Calculated properties

Compound; Symmetry; Functional; Result; experiment
ThMg2; No. 227; r2SCAN; formation energy from the elements 0.0 eV atom⁻¹; ThMg2 (phase not stated): formation enthalpy -7.5 kcal/mol (298 K)
LiRhSnO4; No. 74; r2SCAN shifted to the HSE06 gap; "photon energy hν at the 1 per micron onset of direct absorption 3.82 eV; computed offset of the absorption onset above the band gap 0.43 eV; photon energy hν at the 10 per micron onset of direct absorption 4.09 eV; direct optical absorption coefficient α at λ = 589 nm 0.00 per μm; ideal solar cell efficiency η (thickness L = 0.5 μm, direct absorption) 0.2 %"; -